DFT results

W2CoIr5 in Amm2, Ir-193 Moessbauer spectrometry
functional: r²SCAN
average isomer shift relative to Ir metal: 0.62 mm/s